Calculated properties

crystal & case & method & remark & result \\
\hline
an isolated pair of neutral B and Cr atoms & lowest electronic state found, head-on collision, by centre-of-mass energy & scalar-relativistic Hartree-Fock & not checked against measurements & distance of closest approach (at 3 eV) 1.534 Å; distance of closest approach (at 10 eV) 1.196 Å; distance of closest approach (at 30 eV) 0.928 Å; distance of closest approach (at 100 eV) 0.695 Å; distance of closest approach (at 300 eV) 0.500 Å; distance of closest approach (at 1000 eV) 0.3107 Å \\
pair of neutral Al and Tl atoms in vacuum & lowest-energy state found, zero impact parameter, as a function of c.m. collision energy & scalar-relativistic MP2 & not checked against measurements; lacks spin-orbit coupling, which matters here & distance of closest approach (at 1 eV) 2.027 Å; distance of closest approach (at 3 eV) 1.871 Å; distance of closest approach (at 10 eV) 1.618 Å; distance of closest approach (at 30 eV) 1.351 Å; distance of closest approach (at 100 eV) 1.066 Å \\
pair of neutral Ga and Rb atoms in vacuum & lowest-energy state found, zero impact parameter, as a function of c.m. collision energy & scalar-relativistic Hartree-Fock & not checked against measurements & distance of closest approach (at 1 eV) 2.527 Å; distance of closest approach (at 3 eV) 2.171 Å; distance of closest approach (at 10 eV) 1.756 Å; distance of closest approach (at 30 eV) 1.413 Å; distance of closest approach (at 100 eV) 1.081 Å; distance of closest approach (at 300 eV) 0.825 Å \\
an isolated pair of neutral Ga and Lu atoms & lowest electronic state found, head-on collision, by centre-of-mass energy & scalar-relativistic r²SCAN & not checked against measurements & distance of closest approach (at 1 eV) 2.038 Å; distance of closest approach (at 3 eV) 1.902 Å; distance of closest approach (at 10 eV) 1.652 Å; distance of closest approach (at 30 eV) 1.387 Å; distance of closest approach (at 100 eV) 1.109 Å; distance of closest approach (at 300 eV) 0.874 Å \\
pair of neutral W and Os atoms in vacuum & lowest-energy state found, zero impact parameter, as a function of c.m. collision energy & scalar-relativistic PBE0 & not checked against measurements; lacks spin-orbit coupling, which matters here & distance of closest approach (at 1 eV) 1.709 Å; distance of closest approach (at 3 eV) 1.664 Å; distance of closest approach (at 10 eV) 1.559 Å; distance of closest approach (at 30 eV) 1.408 Å; distance of closest approach (at 100 eV) 1.195 Å \\
single gas-phase pair of neutral Ta atoms & lowest-energy state found, zero impact parameter, as a function of c.m. collision energy & scalar-relativistic ωB97M-V & not checked against measurements & distance of closest approach (at 300 eV) 0.970 Å; distance of closest approach (at 1000 eV) 0.751 Å; distance of closest approach (at 3000 eV) 0.573 Å \\
an isolated pair of neutral Pd and In atoms & lowest electronic state found, head-on collision, by centre-of-mass energy & scalar-relativistic LDA & not checked against measurements & distance of closest approach (at 1 eV) 1.883 Å; distance of closest approach (at 3 eV) 1.814 Å; distance of closest approach (at 10 eV) 1.664 Å; distance of closest approach (at 30 eV) 1.467 Å; distance of closest approach (at 100 eV) 1.208 Å; distance of closest approach (at 300 eV) 0.955 Å \\
an isolated pair of neutral K and Pd atoms & lowest electronic state found, head-on collision, by centre-of-mass energy & scalar-relativistic MP2 & not checked against measurements & distance of closest approach (at 1000 eV) 0.580 Å; distance of closest approach (at 3000 eV) 0.3955 Å \\
pair of neutral Kr and Bi atoms in vacuum & lowest-energy state found, zero impact parameter, as a function of c.m. collision energy & scalar-relativistic PBE0 & not checked against measurements; lacks spin-orbit coupling, which matters here & distance of closest approach (at 1 eV) 2.792 Å; distance of closest approach (at 3 eV) 2.317 Å; distance of closest approach (at 10 eV) 1.918 Å; distance of closest approach (at 30 eV) 1.598 Å; distance of closest approach (at 100 eV) 1.260 Å \\
an isolated pair of neutral H and V atoms & lowest electronic state found, head-on collision, by centre-of-mass energy & scalar-relativistic r²SCAN & not checked against measurements & distance of closest approach (at 300 eV) 0.2803 Å; distance of closest approach (at 1000 eV) 0.1444 Å; distance of closest approach (at 3000 eV) 0.0697 Å \\
an isolated pair of neutral C and Cl atoms & lowest electronic state found, head-on collision, by centre-of-mass energy & scalar-relativistic Hartree-Fock & not checked against measurements & distance of closest approach (at 1000 eV) 0.3086 Å; distance of closest approach (at 3000 eV) 0.1788 Å \\
pair of neutral Sc and Mo atoms in vacuum & lowest-energy state found, zero impact parameter, as a function of c.m. collision energy & scalar-relativistic MP2 & not checked against measurements; less sure, as one determinant describes the pair poorly; far from CCSD(T), as second order isn't enough & distance of closest approach (at 1 eV) 1.630 Å \\
pair of neutral Li and Sr atoms in vacuum & lowest-energy state found, zero impact parameter, as a function of c.m. collision energy & scalar-relativistic MP2 & not checked against measurements & distance of closest approach (at 1 eV) 2.540 Å; distance of closest approach (at 3 eV) 1.966 Å; distance of closest approach (at 30 eV) 1.060 Å; distance of closest approach (at 100 eV) 0.731 Å; distance of closest approach (at 300 eV) 0.4995 Å; distance of closest approach (at 1000 eV) 0.3025 Å \\
an isolated pair of neutral Cu and Ag atoms & lowest electronic state found, head-on collision, by centre-of-mass energy & scalar-relativistic r²SCAN & not checked against measurements & distance of closest approach (at 1 eV) 1.818 Å; distance of closest approach (at 3 eV) 1.723 Å; distance of closest approach (at 10 eV) 1.549 Å; distance of closest approach (at 30 eV) 1.338 Å; distance of closest approach (at 100 eV) 1.081 Å; distance of closest approach (at 300 eV) 0.841 Å \\
an isolated pair of neutral Rb and Re atoms & lowest electronic state found, head-on collision, by centre-of-mass energy & scalar-relativistic Hartree-Fock & not checked against measurements & distance of closest approach (at 300 eV) 0.946 Å; distance of closest approach (at 1000 eV) 0.695 Å; distance of closest approach (at 3000 eV) 0.512 Å \\
pair of neutral F and Si atoms in vacuum & lowest-energy state found, zero impact parameter, as a function of c.m. collision energy & scalar-relativistic ωB97M-V & not checked against measurements & distance of closest approach (at 1 eV) 1.181 Å; distance of closest approach (at 3 eV) 1.147 Å; distance of closest approach (at 10 eV) 1.063 Å; distance of closest approach (at 30 eV) 0.935 Å; distance of closest approach (at 100 eV) 0.749 Å; distance of closest approach (at 300 eV) 0.522 Å \\
pair of neutral W and Pt atoms in vacuum & lowest-energy state found, zero impact parameter, as a function of c.m. collision energy & scalar-relativistic ωB97M-V & not checked against measurements; lacks spin-orbit coupling, which matters here & distance of closest approach (at 1 eV) 1.823 Å; distance of closest approach (at 3 eV) 1.758 Å; distance of closest approach (at 10 eV) 1.628 Å; distance of closest approach (at 30 eV) 1.452 Å; distance of closest approach (at 100 eV) 1.219 Å \\
an isolated pair of neutral Ga and Nb atoms & lowest electronic state found, head-on collision, by centre-of-mass energy & scalar-relativistic ωB97M-V & not checked against measurements & distance of closest approach (at 1 eV) 1.977 Å; distance of closest approach (at 3 eV) 1.835 Å; distance of closest approach (at 10 eV) 1.608 Å; distance of closest approach (at 30 eV) 1.360 Å; distance of closest approach (at 100 eV) 1.079 Å; distance of closest approach (at 300 eV) 0.833 Å \\
an isolated pair of neutral Mg and Xe atoms & lowest electronic state found, head-on collision, by centre-of-mass energy & scalar-relativistic r²SCAN & not checked against measurements & distance of closest approach (at 1000 eV) 0.539 Å; distance of closest approach (at 3000 eV) 0.3605 Å \\
pair of neutral F and Hf atoms in vacuum & lowest-energy state found, zero impact parameter, as a function of c.m. collision energy & scalar-relativistic LDA & not checked against measurements & distance of closest approach (at 300 eV) 0.688 Å; distance of closest approach (at 1000 eV) 0.4894 Å; distance of closest approach (at 3000 eV) 0.335 Å \\
pair of neutral Be and Rh atoms in vacuum & lowest-energy state found, zero impact parameter, as a function of c.m. collision energy & scalar-relativistic ωB97M-V & not checked against measurements & distance of closest approach (at 1 eV) 1.421 Å; distance of closest approach (at 3 eV) 1.343 Å; distance of closest approach (at 10 eV) 1.180 Å; distance of closest approach (at 30 eV) 0.980 Å; distance of closest approach (at 100 eV) 0.752 Å; distance of closest approach (at 300 eV) 0.544 Å \\
an isolated pair of neutral Mg and Al atoms & lowest electronic state found, head-on collision, by centre-of-mass energy & scalar-relativistic MP2 & not checked against measurements & distance of closest approach (at 1000 eV) 0.3557 Å; distance of closest approach (at 3000 eV) 0.2187 Å \\
pair of neutral Cu and Ir atoms in vacuum & lowest-energy state found, zero impact parameter, as a function of c.m. collision energy & scalar-relativistic ωB97M-V & not checked against measurements; lacks spin-orbit coupling, which matters here & distance of closest approach (at 1 eV) 1.827 Å; distance of closest approach (at 3 eV) 1.734 Å; distance of closest approach (at 10 eV) 1.557 Å; distance of closest approach (at 30 eV) 1.340 Å; distance of closest approach (at 100 eV) 1.091 Å \\
pair of neutral N and Mo atoms in vacuum & lowest-energy state found, zero impact parameter, as a function of c.m. collision energy & scalar-relativistic PBE0 & not checked against measurements & distance of closest approach (at 1000 eV) 0.4193 Å; distance of closest approach (at 3000 eV) 0.272 Å \\
an isolated pair of neutral Ni and Tl atoms & lowest electronic state found, head-on collision, by centre-of-mass energy & scalar-relativistic Hartree-Fock & not checked against measurements & distance of closest approach (at 300 eV) 0.899 Å; distance of closest approach (at 1000 eV) 0.665 Å; distance of closest approach (at 3000 eV) 0.4885 Å \\
pair of neutral Ag and Pt atoms in vacuum & lowest-energy state found, zero impact parameter, as a function of c.m. collision energy & scalar-relativistic r²SCAN & not checked against measurements & distance of closest approach (at 300 eV) 0.984 Å; distance of closest approach (at 1000 eV) 0.744 Å; distance of closest approach (at 3000 eV) 0.548 Å \\
an isolated pair of neutral N and I atoms & lowest electronic state found, head-on collision, by centre-of-mass energy & scalar-relativistic r²SCAN & not checked against measurements & distance of closest approach (at 1 eV) 1.557 Å; distance of closest approach (at 3 eV) 1.487 Å; distance of closest approach (at 10 eV) 1.346 Å; distance of closest approach (at 30 eV) 1.165 Å; distance of closest approach (at 100 eV) 0.921 Å; distance of closest approach (at 300 eV) 0.676 Å \\
an isolated pair of neutral H and Ar atoms & lowest electronic state found, head-on collision, by centre-of-mass energy & scalar-relativistic r²SCAN & not checked against measurements & distance of closest approach (at 1000 eV) 0.1261 Å; distance of closest approach (at 3000 eV) 0.0591 Å \\
pair of neutral H and In atoms in vacuum & lowest-energy state found, zero impact parameter, as a function of c.m. collision energy & scalar-relativistic MP2 & not checked against measurements & distance of closest approach (at 1 eV) 1.235 Å; distance of closest approach (at 3 eV) 1.146 Å; distance of closest approach (at 10 eV) 0.969 Å; distance of closest approach (at 30 eV) 0.752 Å; distance of closest approach (at 100 eV) 0.521 Å; distance of closest approach (at 300 eV) 0.3526 Å \\
pair of neutral Ni and Se atoms in vacuum & lowest-energy state found, zero impact parameter, as a function of c.m. collision energy & scalar-relativistic ωB97M-V & not checked against measurements & distance of closest approach (at 1 eV) 1.636 Å; distance of closest approach (at 3 eV) 1.566 Å; distance of closest approach (at 10 eV) 1.421 Å; distance of closest approach (at 30 eV) 1.231 Å; distance of closest approach (at 100 eV) 0.995 Å; distance of closest approach (at 300 eV) 0.790 Å \\
pair of neutral Ta and Pt atoms in vacuum & lowest-energy state found, zero impact parameter, as a function of c.m. collision energy & scalar-relativistic r²SCAN & not checked against measurements; lacks spin-orbit coupling, which matters here & distance of closest approach (at 1 eV) 1.754 Å; distance of closest approach (at 3 eV) 1.709 Å; distance of closest approach (at 10 eV) 1.601 Å; distance of closest approach (at 30 eV) 1.438 Å; distance of closest approach (at 100 eV) 1.212 Å \\
pair of neutral Ne and Rh atoms in vacuum & lowest-energy state found, zero impact parameter, as a function of c.m. collision energy & scalar-relativistic PBE0 & not checked against measurements & distance of closest approach (at 1 eV) 2.019 Å; distance of closest approach (at 3 eV) 1.709 Å; distance of closest approach (at 10 eV) 1.430 Å; distance of closest approach (at 30 eV) 1.190 Å; distance of closest approach (at 100 eV) 0.921 Å; distance of closest approach (at 300 eV) 0.688 Å \\